{"formula": "intermetallic Ti2VZn", "sg": "No. 65", "xc": "hybrid DFT (HSE06)", "V/N [Å3/atom]": 15}
{"formula": "LiCoNiGe (lithium cobalt nickel germanide)", "sg": "No. 216", "xc": "WC", "density of states within about 0.4 eV of the Fermi energy [states/eV per atom]": 0.544}
{"formula": "La2AsTe", "sg": "No. 166", "case": "-0.5% biaxial strain parallel to (11-20)", "xc": "DFT (r2SCAN)", "V/N [Å3/atom]": 32}
{"formula": "intermetallic BaPdZn2Ga", "sg": "No. 44", "case": "under an applied pressure of 2 GPa", "xc": "PET-MAD-S 1.6 (machine-learned potential)", "V/N [Å3/atom]": 21}
{"formula": "Au3Cu5", "sg": "Cmmm", "case": "-1.2% biaxial strain in the (001) plane", "xc": "DFT (r2SCAN)", "lowest zone-center optical phonon frequency (negative if imaginary) [cm⁻¹]": 57.63}
{"formula": "GaAl2B2As5", "sg": "Imm2", "xc": "HSE12", "calculated direct band gap [eV]": 1.376}
{"formula": "Ge3STe2", "sg": "No. 8", "xc": "DFT (r2SCAN)", "ΔE_f [eV per atom]": -0.1}
{"formula": "intermetallic Pt5Au", "sg": "No. 123", "case": "-2.4% biaxial strain parallel to (001)", "xc": "optB88-vdW", "V/N [Å3/atom]": 16}
{"formula": "NaIn3P2Te2", "sg": "No. 115", "xc": "DFT (PBEsol)", "remark": "doubtful: the cell is unstable against strain in DFT", "C11 [GPa]": 72.67, "C12 [GPa]": 14.51, "C13 [GPa]": 28.74, "C33 [GPa]": 57.25, "C44 [GPa]": -6.49}
{"formula": "Co2NiAl", "sg": "P4/mmm", "case": "-3% uniaxial strain along [110], other dimensions held", "xc": "mBEEF", "density of states within about 0.2 eV of the Fermi energy [states/eV per atom]": 0.486, "avg. Fermi velocity v_F [10⁵ m/s]": 3.080, "spin polarization near E_F [%]": -55.67, "largest on-site spin moment [Bohr magnetons]": 1.578, "strain energy E_s [meV/atom]": 14.02, "uniaxial stress (+ tensile, − compressive) [GPa]": -13.87}
{"formula": "InAl5AsSb5", "sg": "No. 156", "case": "-1.5% biaxial strain parallel to (11-20)", "xc": "TM", "calculated band gap E_g [eV]": 0.7}
{"formula": "Y3CoAl3Si2", "sg": "P-62m", "xc": "DFT (PBEsol)", "bulk modulus [GPa]": 102}